Computed values

| Crystal | Symmetry | Case | measured | Functional | Result |
|---|---|---|---|---|---|
| Mg₂PtRhCu₄ | I4/mmm | - | - | MS-B86bl | density of states within about 0.2 eV of the Fermi level 0.322 states/eV per atom |
| MnAl (manganese aluminum) | P4/mmm | - | MnAl (τ, P4/mmm): ordered moment = 1.94 μB (for Mn) | PBEsol | density of states within about 0.2 eV of the Fermi level 0.987 states/eV per atom; mean Fermi velocity 2.715 10⁵ m/s; spin polarisation near the Fermi level -82.05 %; largest spin moment on one atom 1.836 μB |
| NbCo₃Al₂ | P4/mmm | at 5 GPa | - | HSE06 | density of states within about 0.2 eV of the Fermi level 0.306 states/eV per atom |
| Ga₂Al₃As₅ | Cm | at 1 GPa | - | r2SCAN | lowest optical phonon at the zone centre (negative if imaginary) 75.62 cm⁻¹ |
| Cs2CaI4 | I4/mmm | - | - | r2SCAN | lattice constant a 6.130 Å; lattice constant c 19.30 Å; density 3.726 g/cm³; mean distance to the nearest neighbour 3.300 Å; shortest distance from Ca to its first shell of neighbours 3.065 Å; longest distance from Ca to its first shell of neighbours 3.125 Å |
| CsKRbBiF₆ | R3 | - | - | r2SCAN | mean electron mass 1.99 m_e |
| Sb4O2S2TeSe | Cm | +2% uniaxial strain along [010], other dimensions held | - | r2SCAN+D3(BJ) | lowest optical phonon at the zone centre (negative if imaginary) -25.30 cm⁻¹ |
| RbKTl₂Cu₄Te₄ | C2/m | - | - | SevenNet-l3i5 (machine-learned potential) | lowest optical phonon at the zone centre (negative if imaginary) 20.95 cm⁻¹ |